Computed values

Ba2YAlO5 (space group No. 11), site: Ba by r²SCAN+U, at the ground state's structure -> estimated energy of the trivalent cerium 5d state below the bottom of the conduction band 0.43 eV
Sc2Ti3B2C4 (space group P63/mmc) by r²SCAN -> mass density 4.31 g/cm3, energy above the convex hull of competing phases 117 meV/atom, E_coh per atom 6.68 eV/atom, N(E_F) 0.30 per eV per atom
Zn8SbO9F3 (space group No. 44) by HSE06 -> calculated band gap 2.2 eV
Lu2Be2SiO7 (space group No. 113) by r²SCAN -> V/N 10 Å3/atom
LiAlC(0001) (space group No. 186) by r²SCAN (remark: may be polar) -> surface formation energy 1.5 J m⁻²
Ni5Ta4O15 (space group R-3) by r²SCAN -> magnetic moment 0.0 μ_B/atom
Sb2TeS2 (space group No. 160) by r²SCAN+rVV10 -> mass density 5.36 g/cm3, energy above the convex hull of competing phases 45 meV/atom, E_coh per atom 3.04 eV/atom
ZrNbC2 (space group No. 194), Cu at infinite dilution by r²SCAN -> solution energy of Cu 2.32 eV, enthalpy of dissolution per Cu atom at saturation 2.32 eV, Cu impurity relaxation volume Ω_rel 9.4 Å^3, enthalpy of solution at saturation relative to that from the pure element 0.00 eV
andalusite-type Al2GeO5 by HSE06 -> V/N 11 Å3/atom
Be3GePN5 (space group C2) by r²SCAN -> shear modulus 179 GPa, Young's modulus E 425 GPa
Ag4CdHf2OF12 (space group No. 12) by HSE06 -> calculated band gap 3.8 eV
Pt2ZnGa (space group No. 123) by r²SCAN -> V/N 14 Å3/atom
Cu3Mg5TaN6 (space group No. 5) by HSE06 -> calculated band gap 2.2 eV
Zn2TiGeN4 (space group No. 82) by r²SCAN -> formation enthalpy -0.6 eV/atom
MnFe3Ga2 (space group No. 15) by r²SCAN -> magnetic moment 1.7 μ_B/atom
BeAu2O3(OH)F (space group No. 11) by r²SCAN+rVV10 -> bulk modulus B 89 GPa